Simulation summary

Task: estimate the PBEsol + Landauer transport result for the TiSi₂(001)/F/TiSi₂(001) sandwich structure (C54 TiSi₂, 6.8 F atoms per nm²) (listed from the bottom up, close-packed rows parallel, with a the shortest axis and c the longest) (remark: the same calculation in r2SCAN missed its lab check on sharp joins of pure metals; an idealized interface; a lower structure may exist).
Answer: RA product 2.53 fΩ m², average reflection probability R 57.6 % and area-normalized Landauer conductance 0.2281 ×10¹⁵ S/m²

Task: estimate the PBEsol + Landauer transport result for the fcc Rh/FeB-type TiSi interface with (111)/(010) orientation (listed from the bottom up, matched at 15:3 surface cells, strained by up to 1.9%, each crystal's close-packed rows turned from the last one's by 8°) (remark: the same calculation in r2SCAN missed its lab check on sharp joins of pure metals; an idealized interface; a lower structure may exist).
Answer: RA product 4.26 fΩ m², average electron reflection coefficient, incident from the bottom Rh 92.8 %, averaged electron reflection probability from the overlying TiSi side 40.9 % and area-normalized Landauer conductance 0.1568 ×10¹⁵ S/m²